[r2SCAN] SrCl4 (P-1): calculated largest spacing between adjacent energy levels near the Fermi level = 3.133 eV, calculated energy separation between the highest filled and lowest empty states = 3.133 eV
[PBE0] Y3ScIn4N8 (Cm): calculated largest spacing between adjacent energy levels near the Fermi level = 2.787 eV, calculated energy separation between the highest filled and lowest empty states = 2.787 eV
[r²SCAN+rVV10] Cu2CdGeS3Te (Cm), Pd_Cu defect, 1 in 8: calculated largest spacing between adjacent energy levels near the Fermi level = 0.291 eV, calculated energy separation between the highest filled and lowest empty states = 0.000 eV
[HSE06] Cd3ZnSSe3 (Pm), neutral Zn-on-Cd antisite (site 3 of 3), 32-atom cell: calculated largest spacing between adjacent energy levels near the Fermi level = 1.598 eV, calculated energy separation between the highest filled and lowest empty states = 1.598 eV
[r²SCANh] Sb2SnSe5 (P1), V_Sb⁰ defect (site 1 of 2), 32-atom cell (remark: doubtful): calculated largest spacing between adjacent energy levels near the Fermi level = 1.151 eV
[HSE06] LuBiO3 (Pnma): calculated largest spacing between adjacent energy levels near the Fermi level = 4.003 eV, calculated energy separation between the highest filled and lowest empty states = 4.003 eV
[r2SCAN] LiH3Se2O6 (Pc): calculated largest spacing between adjacent energy levels near the Fermi level = 4.799 eV, calculated energy separation between the highest filled and lowest empty states = 4.799 eV [experiment: optical gap = 4.9 eV (single crystal, 298 K, approximate value, optical absorption edge)]
[PBE0] LiNbO3-type ZnSnO3, Mn_Sn defect, 1 in 8: calculated largest spacing between adjacent energy levels near the Fermi level = 4.211 eV, calculated energy separation between the highest filled and lowest empty states = 4.211 eV, total spin magnetic moment of the cell = 3 μB, maximum local spin moment = 2.828 μB [experiment: undoped ZnSnO3 (R3c): band gap = 3.4 eV]
[HSE06] Sr2CaP4 (Cc): calculated largest spacing between adjacent energy levels near the Fermi level = 1.559 eV, calculated energy separation between the highest filled and lowest empty states = 1.559 eV
[DD-RSH-CAM] SrTe2 (Pnma), neutral Te vacancy (7-fold site), 24-atom cell (remark: doubtful: the cells may differ in a second way, such as a distortion that only some of them made, so their differences needn't come from the stated change): calculated largest spacing between adjacent energy levels near the Fermi level = 1.126 eV, calculated energy separation between the highest filled and lowest empty states = 1.126 eV
[HSE06] Ga4Al3Sb7 (R3): calculated largest spacing between adjacent energy levels near the Fermi level = 1.340 eV, calculated energy separation between the highest filled and lowest empty states = 1.340 eV
[PBE0] Zn2SSe (Pm): calculated largest spacing between adjacent energy levels near the Fermi level = 3.350 eV, calculated energy separation between the highest filled and lowest empty states = 3.350 eV
[SOGGA] Na3VF6 (P21/c), Hf substituting for V, 1 in 4: calculated largest spacing between adjacent energy levels near the Fermi level = 4.830 eV, calculated energy separation between the highest filled and lowest empty states = 0.000 eV
[AM05] AgAl3As2Se2 (P-4m2), Ge_As defect, 1 in 8: calculated largest spacing between adjacent energy levels near the Fermi level = 0.876 eV, calculated energy separation between the highest filled and lowest empty states = 0.000 eV
[HISS+SOC] SnGe2Si5 (Amm2), Pb_Sn defect, 1 in 4: calculated largest spacing between adjacent energy levels near the Fermi level = 0.357 eV, calculated energy separation between the highest filled and lowest empty states = 0.357 eV
[PBEsol] In3Al2N5 (R-3m): calculated largest spacing between adjacent energy levels near the Fermi level = 1.419 eV, calculated energy separation between the highest filled and lowest empty states = 1.419 eV [experiment: Al0.40In0.60N (alloy, P63mc): optical gap = 2.3 eV (film, 298 K, apparent gap, high residual carrier concentration, optical transmittance)]